Simulation summary

[HSE06 on r²SCAN geometries] Bi-substituted SnO₂ (P42/mnm, Sn-site dopant fraction x = 4.17%, N_Bi = 1.1×10²¹ cm⁻³), periodic dopants in the neutral charge state, lattice vectors of the r2SCAN-relaxed undoped host, spin-orbit effects omitted (remark: not checked against measurements): net magnetisation per impurity atom = 1 Bohr magnetons, magnetic moment of the bismuth atom = 0.30 Bohr magnetons, magnetic moment on the neighbours of Bi = 0.60 Bohr magnetons